## Si3C (space group R3m), (11-20) surface, 6.8 Å film
LDA results
work function Φ: 4.81 eV

## NbSi$_{2}$, film with its surfaces parallel to the (0001) planes, around 13 Å in thickness
PBE results
work function Φ: 4.04 eV

## NiAl$_{2}$ (space group #164), neutral hydrogen in an interstitial position, periodic cell with 27 atoms
r2SCAN+rVV10 results
DOS near E$_{F}$ (about ±0.4 eV): 0.378 states/eV per atom

## In$_{4}$GaP$_{2}$As$_{3}$ (space group #44), (100)-oriented surface, slab thickness = 6.4 Å
r2SCAN results
conduction band minimum below the vacuum level: 4.52 eV